{"compound": "Mg5 Pd2 Pt1", "space_group": "Pbam", "method": "r2SCAN", "imaginary part of the interband dielectric function at 3 eV": 6.8, "imaginary part of the interband dielectric function at 5 eV": 3.9}
{"compound": "Ni3 Pd1 Si4 Y2", "space_group": "P-4m2", "method": "r2SCAN", "imaginary part of the interband dielectric function at 0.5 eV": 35, "imaginary part of the interband dielectric function at 0.75 eV": 27, "imaginary part of the interband dielectric function at 1 eV": 23, "imaginary part of the interband dielectric function at 1.25 eV": 21, "imaginary part of the interband dielectric function at 1.5 eV": 18, "imaginary part of the interband dielectric function at 2 eV": 12}
{"compound": "Ba1 In5 Rh2", "space_group": "Immm", "method": "r2SCAN", "imaginary part of the interband dielectric function at 0.5 eV": 52, "imaginary part of the interband dielectric function at 0.75 eV": 44, "imaginary part of the interband dielectric function at 1 eV": 33, "imaginary part of the interband dielectric function at 1.25 eV": 25, "imaginary part of the interband dielectric function at 1.5 eV": 23, "imaginary part of the interband dielectric function at 2 eV": 16}
{"compound": "Ge3 Mg3 Ni2", "space_group": "Cmcm", "method": "r2SCAN", "imaginary part of the interband dielectric function at 3 eV": 17, "imaginary part of the interband dielectric function at 5 eV": 8.1}
{"compound": "As2 Ni3 Sn2", "space_group": "R-3m", "method": "r2SCAN", "imaginary part of the interband dielectric function at 3 eV": 17, "imaginary part of the interband dielectric function at 5 eV": 9.9}
{"compound": "TmNiGe3", "space_group": "Cmmm", "method": "r2SCAN", "imaginary part of the interband dielectric function at 3 eV": 16, "imaginary part of the interband dielectric function at 5 eV": 11}
{"compound": "Ba1 Ge1 Pd1 Sn2", "space_group": "I4mm", "method": "r2SCAN", "imaginary part of the interband dielectric function at 0.5 eV": 67, "imaginary part of the interband dielectric function at 0.75 eV": 44, "imaginary part of the interband dielectric function at 1 eV": 30, "imaginary part of the interband dielectric function at 1.25 eV": 14, "imaginary part of the interband dielectric function at 1.5 eV": 15, "imaginary part of the interband dielectric function at 2 eV": 23}
{"compound": "C1 Ge2 Y4", "space_group": "Cmce", "method": "r2SCAN", "imaginary part of the interband dielectric function at 0.5 eV": 24, "imaginary part of the interband dielectric function at 0.75 eV": 19, "imaginary part of the interband dielectric function at 1 eV": 17, "imaginary part of the interband dielectric function at 1.25 eV": 16, "imaginary part of the interband dielectric function at 1.5 eV": 16, "imaginary part of the interband dielectric function at 2 eV": 14}